First-principles data

| Crystal | System | Functional | Remark | XPS chemical shift of Hf 4f7/2 from the substrate component [eV] |
|---|---|---|---|---|
| a-HfO2 (6.7 OH/nm²) | surface Hf atom (bonded to 6 O, and to O of the adsorbate; 3.2 Å below the adsorbate-free surface's top heavy atom) beside intact adsorbed AlMe2(OiPr), surface coverage 0.84 nm⁻² | PBEsol ΔSCF on r2SCAN+rVV10 geometries | its lab check passed, but had no case like this; one small patch, and a learned potential made the glass; less sure for a transition metal in a compound | 0.29 |